DFT results

r²SCAN+rVV10 gives the reaction HfCp2Cl2 → C10H9Cl2Hf* + H* (by C-H scission; HfCp2Cl2 = dichlorobis(cyclopentadienyl)hafnium) at a full inhibitor layer of bis(dimethylamino)dimethylsilane (bound by SiMe2(NMe2)2 → SiC6H17N2* + ½ H2; 1.9 per nm²) on clean Ru(0001) surface (1.57 nm² cell) (remark: an unconfirmed saddle; the inhibitors move aside, over an unknown barrier) a Bader partial charge on the reacting Ru atom in the transition-state structure of 0.07 e, a Bader partial charge on the reacting C atom in the transition-state structure of -0.26 e and a Bader partial charge on the reacting H atom in the transition-state structure of -0.03 e.
r²SCAN+rVV10 gives the reaction O-Ru(EtCp)* + H2O + H2O → O-Ru(OH)* + EtCpH + H2O (co-reactant's ligand exchange; following O-H* + Ru(EtCp)(dmpd) → O-Ru(EtCp)* + Hdmpd; the grafted Ru is bonded to one O and one OH of the surface; dmpd = 2,4-dimethylpentadienyl) on α-cristobalite SiO2(101) with 4.9 single silanols per nm² (1.63 nm² cell) a q_Bader of the reacting Ru atom at the TS of 0.94 e.
r²SCAN+rVV10 gives the reaction Ru(tmm)(CO)3 → Ru(tmm)(CO)2* + CO* (Ru(tmm)(CO)3 = tricarbonyl(trimethylenemethane)ruthenium) at a full inhibitor layer of trimethoxy(propyl)silane (bound by Si(nPr)(OMe)3 → SiC6H15O3* + ½ H2; 1.8 per nm²), less one molecule per cell, on clean Pt(111) surface (1.67 nm² cell) a Bader partial charge on the reacting Ru atom in the transition-state structure of 0.69 e and a Bader partial charge on the reacting C atom in the transition-state structure of 1.02 e.